{"formula": "bare TiN(100)", "case": "reaction [C6H6N]* + TiI4 → I* + [C6H6N]TiI3* at a full inhibitor layer of aniline (bound by aniline → C6H6N* + ½ H2; 4.5 per nm²), less one molecule per cell,, 1.78 nm² cell", "xc": "r2SCAN+rVV10", "remark": "not checked against measurements; a product has no bond to the surface, and might desorb; other bonds change too", "reaction energy to the adsorbed products, relative to the separated reactants [eV]": -0.65}
{"formula": "amorphous HfO2 with 6.7×10¹⁴ OH/cm²", "case": "(cyclopentadienyl)tris(dimethylamido)hafnium adsorbed on a full inhibitor layer of 1,2,4-triazole (bound by triazole + OH* → C2H2N3* + H2O; 4.2 per nm²), surface cell area 1.19 nm², p = 10 Pa", "xc": "transition-state theory on optB88-vdW//r2SCAN+rVV10", "remark": "not checked against measurements; one patch of a glass that a learned potential made; with estimated vibrations", "log10 of the equilibrium fractional coverage of the molecular (non-dissociated) precursor state at 250 °C, ignoring its reactions": -9.4}
{"formula": "clean (110) surface of NiAl", "case": "reaction [C6H6N]* + MoO2Cl2 → Cl* + [C6H6N]MoO2Cl at a full inhibitor layer of aniline (bound by aniline → C6H6N* + ½ H2; 4.3 per nm²), lateral cell area: 0.92 nm²", "xc": "optB88-vdW//r2SCAN+rVV10", "remark": "not checked against measurements", "reaction energy to the adsorbed products, relative to the separated reactants [eV]": -1.26, "overall reaction energy, separated reactants to separated products [eV]": 0.15}
{"formula": "clean (111) facet of Cu", "case": "(ethylcyclopentadienyl)(pyrrolyl)ruthenium adsorbed on a full inhibitor layer of butanethiol (bound by BuSH → C4H9S* + ½ H2; 6.1 per nm²), less one molecule per cell,, lateral cell area: 1.48 nm²", "xc": "rev-vdW-DF2//r2SCAN+rVV10", "remark": "not checked against measurements", "molecular adsorption energy (negative if bound) [eV]": -0.54}
{"formula": "wurtzite-structure (B4) CoO(0001) with 5.7 bridging OH per nm², standing in for the native oxide of cobalt", "case": "reaction O-[C6H11]* + MoCl5 → O-MoCl4* + [C6H11]Cl* at a full inhibitor layer of 3-hexyne (bound by hexyne + H* → C6H11*; 2.8 per nm²), surface cell area 1.40 nm², p = 10 Pa", "xc": "transition-state theory on HSE06-D3(BJ)//r2SCAN+rVV10", "remark": "not checked against measurements; a higher saddle may lie on the way; an unconfirmed saddle; its electronic state is in doubt; other bonds change too; the adsorbed precursor is ionized, so this holds only at about one per cell; with estimated vibrations", "decadic logarithm of the rate coefficient in s⁻¹ for reaction out of the adsorbed state at 400 °C": -4.8}
{"formula": "OCH3-terminated α-cristobalite SiO2(101) (4.9 OCH3/nm²)", "case": "reaction OMe* + MoCl5 → Cl* + MoCl4(OMe), surface cell area 1.63 nm², p = 10 Pa", "xc": "transition-state theory on optB88-vdW//r2SCAN+rVV10", "remark": "r2SCAN+rVV10 missed its lab check on sticking probabilities; an approximate top, which may be no true saddle; with estimated vibrations", "Arrhenius parameter E_a for the rate constant from the adsorbed state at 250 °C [eV]": 1.24, "decadic logarithm of the rate coefficient in s⁻¹ for reaction out of the adsorbed state at 250 °C": -0.4, "common logarithm of the rate coefficient for the reverse process (per second) at 250 °C": 0.3, "base-10 logarithm of the reactive sticking coefficient, 250 °C": -10.6}
{"formula": "0.50 ML O/Mo(110) in the (2×1) phase (3-fold hollow sites)", "case": "reaction Ru(tmm)(CO)3 → Ru(CO)3* + tmm* (Ru(tmm)(CO)3 = tricarbonyl(trimethylenemethane)ruthenium), lateral cell area: 1.12 nm²", "xc": "RPBE//r2SCAN+rVV10", "remark": "r2SCAN+rVV10 missed its lab check on barriers; crowded by its periodic images", "transition-state energy relative to the separated reactants [eV]": 2.24, "largest barrier from a minimum on the path itself [eV]": 0.99}
{"formula": "hydroxylated rutile SnO2(110) (4.7 terminal and 4.7 bridging OH per nm²)", "case": "reaction O-H* + Ru(tmm)(CO)3 → O-Ru(CO)3(tmm·H)* (Ru(tmm)(CO)3 = tricarbonyl(trimethylenemethane)ruthenium), surface cell area 1.29 nm², p = 10 Pa", "xc": "transition-state theory on optB88-vdW//r2SCAN+rVV10", "remark": "r2SCAN+rVV10 missed its lab check on sticking probabilities; a lower path may exist; other bonds change too; sensitive to the slab's thickness; the product can fall back, so it assumes a further step that takes 1 s", "log10 of the site-normalised net rate (s⁻¹) at 150 °C, parallel reactions not considered": -9.7, "log10 of the site-normalised net rate (s⁻¹) at 250 °C, parallel reactions not considered": -10.5, "log10 of the site-normalised net rate (s⁻¹) at 350 °C, parallel reactions not considered": -11.0, "log10 of the site-normalised net rate (s⁻¹) at 450 °C, parallel reactions not considered": -11.4}
{"formula": "clean (110) facet of W", "case": "reaction MoO2Br2 → MoO2Br* + Br* at a full inhibitor layer of bis(dimethylamino)dimethylsilane (bound by SiMe2(NMe2)2 → SiC4H12N* + C2H6N*; 1.3 per nm²), lateral cell area: 1.48 nm²", "xc": "rev-vdW-DF2//r2SCAN+rVV10", "remark": "not checked against measurements; other bonds change too; the inhibitors move aside, over an unknown barrier", "reaction energy to the adsorbed products, relative to the separated reactants [eV]": -3.90}
{"formula": "clean (10-10) facet of Ru", "case": "bis(ethylcyclopentadienyl)ruthenium adsorbed on a full inhibitor layer of (dimethylamino)trimethylsilane (bound by SiMe3(NMe2) → SiC5H14N* + ½ H2; 2.2 per nm²), surface cell area 0.92 nm², p = 10 Pa", "xc": "transition-state theory on rev-vdW-DF2//r2SCAN+rVV10", "remark": "not checked against measurements; its electronic state is in doubt; r2SCAN+rVV10's magnetism here may be an artefact; with estimated vibrations", "log10 of the equilibrium fractional coverage of the molecular (non-dissociated) precursor state at 250 °C, ignoring its reactions": -5.9}
{"formula": "hydroxylated monoclinic ZrO2(-111), with 4.5 bridging OH per nm², carrying the product of O-H* + Mo(NMe2)4 → O-Mo(NMe2)3* + HNMe2", "case": "reaction Mo(NMe2)3* + H2 → MoH(NMe2)2* + HNMe2 (with further changes of bonds), 1.33 nm² cell", "xc": "r2SCAN+rVV10", "remark": "not checked against measurements; a barrierless path may exist; the precursor's own reaction is doubtful", "transition-state energy relative to the separated reactants [eV]": 0.69}
{"formula": "bare TaN(100) (cubic, distorted)", "case": "MoO2Br2 adsorbed, surface cell area 1.54 nm², p = 10 Pa", "xc": "transition-state theory on r2SCAN+rVV10", "remark": "not checked against measurements; the ideal slab's distortion is peculiar to this cell", "log10 of the equilibrium fractional coverage of the molecular (non-dissociated) precursor state at 250 °C, ignoring its reactions": 0.0}
{"formula": "amorphous MoO3 surface bearing 4.1 OH groups per square nanometer, a model of the native oxide on Mo metal", "case": "reaction Ru(tmm)(CO)3 → Ru(tmm)(CO)2* + CO (Ru(tmm)(CO)3 = tricarbonyl(trimethylenemethane)ruthenium) at a full inhibitor layer of pyridine (bound by pyridine → C5H4N* + H*; 2.0 per nm²), less one molecule per cell,, surface cell area 1.46 nm², p = 10 Pa", "xc": "transition-state theory on rev-vdW-DF2//r2SCAN+rVV10", "remark": "not checked against measurements; from a constrained structure, not a true saddle; one patch of a glass that a learned potential made; with estimated vibrations", "decadic logarithm of the rate coefficient in s⁻¹ for reaction out of the adsorbed state at 250 °C": -3.0}
{"formula": "clean (111) facet of Ir", "case": "reaction HfCp(NMe2)3 → Hf(NMe2)3* + C5H5* (HfCp(NMe2)3 = (cyclopentadienyl)tris(dimethylamido)hafnium), lateral cell area: 1.02 nm²", "xc": "r2SCAN+rVV10", "remark": "not checked against measurements", "reaction energy to the adsorbed products, relative to the separated reactants [eV]": -3.82}
{"formula": "clean (111) facet of Pt", "case": "tetrakis(dimethylamido)hafnium adsorbed on a full inhibitor layer of pyridine (bound by pyridine → C5H4N* + ½ H2; 4.2 per nm²), surface cell area 1.67 nm², p = 10 Pa", "xc": "transition-state theory on rev-vdW-DF2//r2SCAN+rVV10", "remark": "not checked against measurements; with estimated vibrations", "log10 of the equilibrium fractional coverage of the molecular (non-dissociated) precursor state at 250 °C, ignoring its reactions": -10.5}
{"formula": "amorphous Al2O3 with 7.2×10¹⁴ OH/cm²", "case": "reaction [C6H5N]H* + InMe3 → [C6H5N]InMe2* + CH4 (InMe3 = trimethylindium) at a full inhibitor layer of aniline (bound by aniline + OH* → C6H6N* + H2O; 4.5 per nm²), less one molecule per cell,, lateral cell area: 1.11 nm²", "xc": "r2SCAN+rVV10", "remark": "one patch of a glass that a learned potential made; the slab has a lower form", "partial charge of the reacting N atom at the transition state from Bader analysis [e]": -1.60, "partial charge of the reacting H atom at the transition state from Bader analysis [e]": 0.37, "partial charge of the reacting In atom at the transition state from Bader analysis [e]": 1.36, "partial charge of the reacting C atom at the transition state from Bader analysis [e]": -0.44}
{"formula": "amorphous Si3N4 surface with 4.3 NH2 nm⁻² and 4.3 NH nm⁻²", "case": "reaction N-H* + Hf(NMe2)4 → N-Hf(NMe2)3* + HNMe2 (Hf(NMe2)4 = tetrakis(dimethylamido)hafnium) at a full inhibitor layer of pinacolborane (bound by HBpin + H* → BC6H12O2* + H2; 1.7 per nm²), less one molecule per cell,, lateral cell area: 1.16 nm²", "xc": "r2SCAN+rVV10", "remark": "one patch of a glass that a learned potential made; the slab has a lower form", "d(H–N)_TS, shortest of 4 reacting pairs [Å]": 1.02, "longest reacting H–N bond distance in the transition-state structure, of 4 [Å]": 3.67, "shorter reacting Hf–N bond distance at the saddle point [Å]": 2.40, "larger reactive Hf-N separation at the transition state [Å]": 2.45}